Calculated properties

a-HfO2 with an OH site density of 6.7 sites/nm², reaction [C5H7O2]* + Hf(MeCp)2Me(OMe) → Me* + [C5H7O2]Hf(MeCp)2(OMe)* (Hf(MeCp)2Me(OMe) = methoxo(methyl)bis(methylcyclopentadienyl)hafnium) at a full inhibitor layer of acetylacetone (enol) (bound by Hacac + OH* → C5H7O2* + H2O; 3.3 per nm²), A = 1.19 nm², P = 10 Pa by transition-state theory on HSE06-D3(BJ)//r2SCAN+rVV10 (remark: not checked against measurements; a product has no bond to the surface, and might desorb; an unconfirmed saddle; one patch of a glass that a learned potential made; with estimated vibrations) -> log10(k_−1/s⁻¹) for the reverse step at 250 °C -0.5
clean W(110), reaction HfCl4 → HfCl3* + Cl* at a full inhibitor layer of 1,3-dimethylimidazol-2-ylidene (bound by IMe → C5H7N2* + ½ H2; 3.4 per nm²), less one molecule per cell,, A = 1.48 nm², P = 10 Pa by transition-state theory on r2SCAN+rVV10 (remark: not checked against measurements; with estimated vibrations) -> log10(k_−1/s⁻¹) for the reverse step at 250 °C 11.0, log10 of the reaction probability at 250 °C 0.0